Computed values

Crystal	Functional	Remark	Result
Ta₃N₅(110) (pseudobrookite structure)–Co(0001) interface	r2SCAN+rVV10 with HSE06 band edges	-	electron barrier 0.42 eV
SrCaSi(101) (Pnma) deposited on Zr₃GeO₈(101) (I4̄2m)	r2SCAN+rVV10	-	work of separation 2.20 J/m²; shortest distance across 2.27 Å; interface dipole -0.43 eV
Cd₂GeAs₄(001) (Pnma) deposited on TeO₂(100) (P4₁2₁2)	r2SCAN+rVV10	-	work of separation 0.20 J/m²; shortest distance across 2.28 Å; interface dipole 0.51 eV
amorphous Be0.9Mg0.1O1 on 4H-SiC	r²SCAN	a learned potential made the glass	insulator density 2.426 g/cm³; insulator's optical permittivity 2.646
Lu5Si3 on Si(001), with segregated Sb	r²SCAN	-	interface energy 0.82 J/m²
BaF₂(111) (Fm3̄m) deposited on NiSi₂(111) (Fm3̄m)	r2SCAN+rVV10	an idealized interface; this method failed its lab check	inverse interface capacitance with frozen ions 1.7 m²/F; added equivalent oxide thickness with frozen ions 0.6 Å
P-3m1 SrMg2N2(0001) on P6322 CaTa4O11(11-20)	r2SCAN+rVV10	-	work of separation 2.13 J/m²; shortest distance across 1.93 Å; interface dipole -3.22 eV
amorphous Y0.6Nb0.4O1.16N0.5 on GaN	r2SCAN with hybrid band edges	a learned potential made the glass; this method failed a lab check: barrier for electrons	electron barrier 0.877 eV